First-principles data

Calculations on AlHg2Cu5 [I4/mmm] with DFT-r2SCAN yield a crystal density of 10.96 g/cc, an average nearest-neighbor distance ⟨dNN⟩ of 2.570 Å, a unit cell dimension a of 4.232 Å, a c-axis length of 12.62 Å and an average nearest-neighbor distance at the 12-coordinate Hg site of 2.857 Å. With DFT-r2SCAN, we obtain for RhCoZrMg [P-42m] a crystal density of 7.477 g/cc, an average nearest-neighbor distance ⟨dNN⟩ of 2.699 Å, a unit cell dimension a of 6.318 Å, a c-axis length of 6.173 Å and an average nearest-neighbor distance at the 8-coordinate Co site of 2.715 Å. With DFT-r2SCAN, we obtain for AlCo5Si4 [P4/mmm] a crystal density of 6.759 g/cc, an average nearest-neighbor distance ⟨dNN⟩ of 2.369 Å, a unit cell dimension a of 2.772 Å, a c-axis length of 13.88 Å and an average distance from the Co site to its first coordination shell of 2.527 Å. With DFT-r2SCAN, we obtain for GaRu3 [Fm-3m] a crystal density of 11.03 g/cc, an average nearest-neighbor distance ⟨dNN⟩ of 2.632 Å, a unit cell dimension a of 6.078 Å and an average nearest-neighbor distance at the 8-coordinate Ru site of 2.632 Å. With r2SCAN+D3(BJ), we obtain for Sn2C3 [Imma] a crystal density of 4.693 g/cc, an average nearest-neighbor distance ⟨dNN⟩ of 1.944 Å, a unit cell dimension a of 2.656 Å, a lattice constant b of 29.86 Å, a c-axis length of 4.881 Å and an average distance from the Sn site to its first coordination shell of 2.656 Å. Calculations on Rh3Hf2 [I4/mmm] with DFT-PBEsol yield a crystal density of 13.64 g/cc, an average nearest-neighbor distance ⟨dNN⟩ of 2.677 Å, a unit cell dimension a of 3.278 Å, a c-axis length of 15.08 Å and an average nearest-neighbor distance at the 12-coordinate Hf site of 2.895 Å. Calculations on LaTa2Si2 [I4/mmm] with DFT-r2SCAN yield a crystal density of 9.262 g/cc, an average nearest-neighbor distance ⟨dNN⟩ of 2.715 Å, a unit cell dimension a of 4.104 Å, a c-axis length of 11.86 Å and an average nearest-neighbor distance at the 5-coordinate Si site of 2.637 Å. Calculations on B4N2PSb [Cm] with r2SCAN+rVV10 yield a crystal density of 4.081 g/cc, an average nearest-neighbor distance ⟨dNN⟩ of 1.643 Å, a unit cell dimension a of 13.24 Å, a lattice constant b of 2.678 Å, a c-axis length of 5.344 Å and a ∠(a, c) of the conventional cell of 105.9 deg. With DFT-HSE06, we obtain for NiSr2H4 [I4/mmm] a crystal density of 3.908 g/cc, an average nearest-neighbor distance ⟨dNN⟩ of 2.035 Å, a unit cell dimension a of 3.775 Å, a c-axis length of 14.19 Å and an average nearest-neighbor distance at the 2-coordinate Ni site of 1.543 Å. With r2SCAN+rVV10, we obtain for SnWS3Se [Pm] a crystal density of 5.928 g/cc, an average nearest-neighbor distance ⟨dNN⟩ of 2.432 Å, a unit cell dimension a of 5.783 Å, a lattice constant b of 3.504 Å, a c-axis length of 6.606 Å and a ∠(a, c) of the conventional cell of 91.59 deg. With DFT-r2SCAN, we obtain for NiVSb2 [P63/mmc] a crystal density of 8.001 g/cc, an average nearest-neighbor distance ⟨dNN⟩ of 2.599 Å, a unit cell dimension a of 3.757 Å, a c-axis length of 11.99 Å and an average nearest-neighbor distance at the 8-coordinate V site of 2.788 Å. Calculations on AlPO4 (aluminum orthophosphate) [P21] with DFT-r2SCAN yield a crystal density of 2.199 g/cc, an average nearest-neighbor distance ⟨dNN⟩ of 1.554 Å, a unit cell dimension a of 4.988 Å, a lattice constant b of 8.281 Å, a c-axis length of 5.105 Å and a ∠(a, c) of the conventional cell of 119.1 deg. In the lab, AlPO4 (berlinite, P3121) shows a density of 2.64 g/cm³. Calculations on AgMnBi [P4/nmm] with DFT-PBEsol yield a crystal density of 9.193 g/cc, an average nearest-neighbor distance ⟨dNN⟩ of 2.813 Å, a unit cell dimension a of 4.156 Å, a c-axis length of 7.777 Å and an average nearest-neighbor distance at the 10-coordinate Ag site of 3.131 Å. Calculations on Al3NiPt2 [Ibam] with DFT-r2SCAN yield a crystal density of 8.928 g/cc, an average nearest-neighbor distance ⟨dNN⟩ of 2.517 Å, a unit cell dimension a of 5.774 Å, a lattice constant b of 11.49 Å and a c-axis length of 5.939 Å. Calculations on AgBC4As4 [P-43m] with DFT-HSE06 yield a crystal density of 2.486 g/cc, an average nearest-neighbor distance ⟨dNN⟩ of 1.715 Å, a unit cell dimension a of 6.779 Å and an average distance from the As site to its first coordination shell of 1.646 Å. With DFT-r2SCAN, we obtain for ScSbTe [P4/nmm] a crystal density of 6.378 g/cc, an average nearest-neighbor distance ⟨dNN⟩ of 3.019 Å, a unit cell dimension a of 4.161 Å, a c-axis length of 8.850 Å and an average nearest-neighbor distance at the 8-coordinate Sb site of 3.077 Å.